Computed values

Task: estimate the r²SCAN+rVV10 result for CF₃COOH adsorbate on a fluorinated m-HfO₂(-111) slab, 18.3 F atoms/nm² (intact molecule, surface coverage 0.76 nm^-2) (remark: the surface is metastable, as it has a lower form; a bond of the surface opens).
Answer: shortest bond from adsorbate O to surface Hf 2.24 Å, shortest hydrogen bond (O-H···F, from the adsorbate's H to the acceptor) 1.54 Å, largest change in C-O bond length on adsorption -0.051 Å, largest change in O-H bond length on adsorption 0.037 Å and largest change in C-F bond length on adsorption -0.010 Å